Calculated properties

Formula	Theory	Remark	W_sep (unrelaxed) [J/m²]
PtTi gate electrode on a-SiO2	r²SCAN	a learned potential made the glass	1.926